Calculated properties

Crystal & Case & Method & Remark & Result \\
\hline
HfO$_{2}$ in the polar orthorhombic Pca2_1 structure with Y replacing 12.5% and Ce replacing 6.25% of the cations, charge-balanced by vacancies on 3.12% of the O sites & σ = 0, Hf$_{26}$Y$_{4}$Ce$_{2}$O$_{62}$ SQS (one configuration), monodomain, direction 1 = longest axis, direction 3 = +P defined from the fluorite structure & DFT (PBEsol) & not checked against measurements; the polar phase is strongly distorted & piezoelectric tensor component d$_{33}$ -1.0 pm/V; piezoelectric tensor component d$_{31}$ 1.1 pm/V; piezoelectric tensor component d$_{32}$ -1.8 pm/V; piezoelectric tensor component d$_{15}$ 4.4 pm/V; piezoelectric tensor component d$_{24}$ 8.5 pm/V; d33,f (clamped film, along c) -1.31 pm/V \\
wurtzite AlN alloyed with Ga and Lu at 4.17% and 4.17% of the cation sites, respectively & no applied stress, one SQS realization with cell contents Al$_{44}$Ga$_{2}$Lu$_{2}$N$_{48}$, uniformly poled (one domain) & r²SCAN+rVV10 & this method missed its lab check & piezoelectric tensor component d$_{33}$ 5.8 pm/V; piezoelectric tensor component d$_{31}$ -2.4 pm/V; piezoelectric tensor component d$_{15}$ -2.8 pm/V; d33,f (clamped film, along c) 4.26 pm/V \\
wurtzite-type ZnO with magnesium on 50% of the cation sites, filling adjoining basal planes sequentially & Zn$_{24}$Mg$_{24}$O$_{48}$ periodic cell, no epitaxial constraint, relaxed lattice, free of domain walls & DFT (LDA) & the same calculation in r2SCAN+rVV10 missed its lab check & piezoelectric tensor component d$_{33}$ 17.6 pm/V; piezoelectric tensor component d$_{31}$ -7.6 pm/V; piezoelectric tensor component d$_{15}$ -10.7 pm/V; d33,f (clamped film, along c) 8.62 pm/V \\
In,Ta-codoped polar orthorhombic Hf$_{0.5}$Zr$_{0.5}$O$_{2}$ (Pca2₁) with 3.12% In and 3.12% Ta on the cation sites & σ = 0, Hf$_{15}$Zr$_{15}$InTaO$_{64}$ SQS (one configuration), monodomain, direction 1 = longest axis, direction 3 = +P defined from the fluorite structure & DFT (PBEsol) & not checked against measurements & piezoelectric tensor component d$_{33}$ -2.2 pm/V; piezoelectric tensor component d$_{31}$ -3.1 pm/V; piezoelectric tensor component d$_{32}$ -2.2 pm/V; piezoelectric tensor component d$_{15}$ -3.0 pm/V; piezoelectric tensor component d$_{24}$ 8.4 pm/V; d33,f (clamped film, along c) -3.90 pm/V \\